a-GaZnO (Ga:Zn = 1:1), Zn atom (bonded to 4 O at 1.89 to 2.11 Å), melt-quench model no. 2, without defects | LAK on r2SCAN geometries (remark: such values missed their lab check; a learned potential made the glass) | C_Q (e²qQ/h) of ⁶⁷Zn 19.7 MHz
surface reaction HCOOH* + Br* ⟶ HCOO* + HBr* on the Mo(110) slab | harmonic transition-state theory on optB88-vdW//rev-vdW-DF2 (remark: the same calculation in rev-vdW-DF2 missed its lab check on barriers) | log10 of the forward rate constant in s⁻¹ at 200 °C, per site at unit coverages -1.3 | log10 of the forward rate constant in s⁻¹ at 300 °C, per site at unit coverages 1.2 | log10 of the forward rate constant in s⁻¹ at 400 °C, per site at unit coverages 3.0 | log10 of the backward rate constant in site⁻¹ s⁻¹ at 300 °C and unit coverages 12.2
the gas-phase reaction HfCl3 → HfCl2 + Cl | a collision-limit estimate on ωB97M-V//PBE0-D3(BJ) (remark: not checked against measurements; spin-contaminated) | log10 of an upper bound on the high-pressure rate constant in s⁻¹ at 200 °C -37.8 | log10 of an upper bound on the high-pressure rate constant in s⁻¹ at 300 °C -28.3 | log10 of an upper bound on the high-pressure rate constant in s⁻¹ at 400 °C -21.7
bare amorphous InGaZnO4, Hf atom (bonded to 4 N, and to 2 O of the surface) of intact adsorbed Hf(NMe2)4, coverage 0.86 per nm² | PBEsol ΔSCF on r2SCAN+rVV10 geometries (remark: not checked against measurements; one small patch, and a learned potential made the glass; partly dissociated, with a bond stretched by over 18%; less sure for a transition metal in a compound) | Hf 4f7/2 binding energy shift relative to Hf bonded to 4 N in gas-phase Hf(NMe2)4 1.99 eV
bare NiAl(110), F atom (bonded to Ti) of intact adsorbed TiF4, coverage 1.08 per nm² | PBEsol ΔSCF on r2SCAN+rVV10 geometries (remark: not checked against measurements) | ΔEB(F 1s) relative to Ti-bonded F in TiF4 gas with the surface's pre-adsorption work function added -3.70 eV
CsCl-type OsAl(110) with one adsorbed Cl atom per cell, 102 Å² surface cell | r2SCAN meta-GGA (remark: the bare face reconstructs in this cell) | mean Al-Cl nearest-neighbour distance for bonds between added atoms and the substrate 2.43 angstrom | mean Os-Cl nearest-neighbour distance for bonds between added atoms and the substrate 2.52 angstrom
amorphous TiO2 surface bearing 4.1 OH groups per nm², reaction [C5H13O2Si]* + Ru(tmm)(CO)3 → [C5H13O2Si]Ru(tmm)(CO)2* + CO (Ru(tmm)(CO)3 = tricarbonyl(trimethylenemethane)ruthenium) at a full inhibitor layer of trimethoxy(propyl)silane (bound by Si(nPr)(OMe)3 + H* → SiC5H13O2* + CH4O; 2.0 per nm²), surface cell area 1.46 nm² | r2SCAN+rVV10 (remark: not checked against measurements; one patch of a glass that a learned potential made) | ΔE_rxn (separated reactants → adsorbed products) 0.74 eV | reaction energy to the fully separated products, referenced to the separated reactants 0.94 eV
a free-standing (100) film of 6 cation layers cut from polar orthorhombic (Pca21) ZrO2, polar axis c, with 1 HCl taken up on each face per 26 Å² cell | one-shot HSE06 on r2SCAN+rVV10 orbitals and geometries (remark: not checked against measurements; sensitive to the arrangement of H; the k-mesh can miss a band edge) | ionisation energy (mean of both faces) 8.50 eV | mean electron affinity of the two faces 3.48 eV | computed Eg (counting any surface states) 5.0 eV